Calculated properties

Q: What does PBEsol give for the Sn3AgAu3(10-11) surface in R-3 (12.9 Å thin film)?
A: The surface formation energy is 0.62 J/m².